DFT results

Compound; Symmetry; Functional; Result; measured
LiBaAlSb2; P3m1; r2SCAN; "mass per unit volume 4.56 g/cm³; formation energy with respect to competing phases 47 meV/atom; atomisation energy per atom 3.23 eV per atom"; -
beta-rhenium dioxide; -; LDA; "mass per unit volume 11.97 g/cm³; formation energy with respect to competing phases -103 meV/atom; total density of states (TDOS) at EF 0.30 per eV per atom"; density 11.4 g/cm³ (orthorhombic, 298 K)
Sm3Si6N11; P4bm; r2SCAN; "mass per unit volume 5.29 g/cm³; formation energy with respect to competing phases -51 meV/atom"; -
Ag2Zn2Fe(PO4)3; Cc; r²SCAN+U; "mass per unit volume 5.15 g/cm³; formation energy with respect to competing phases -1 meV/atom"; -
cupric oxide; P2_1/c; r²SCAN+U; "mass per unit volume 6.67 g/cm³; formation energy with respect to competing phases 41 meV/atom"; CuO (C2/c): density 6.43 g/cm³ (specific gravity)
AuO; P4_2/mmc; r2SCAN; "mass per unit volume 11.71 g/cm³; formation energy with respect to competing phases 173 meV/atom; atomisation energy per atom 3.08 eV per atom; total density of states (TDOS) at EF 0.34 per eV per atom"; -
NaNi6O12; P-31m; r2SCAN; "mass per unit volume 4.39 g/cm³; formation energy with respect to competing phases 24 meV/atom; atomisation energy per atom 4.34 eV per atom; total density of states (TDOS) at EF 0.39 per eV per atom"; -
Sn4WO11; P-1; PBEsol; "mass per unit volume 7.19 g/cm³; formation energy with respect to competing phases 29 meV/atom"; -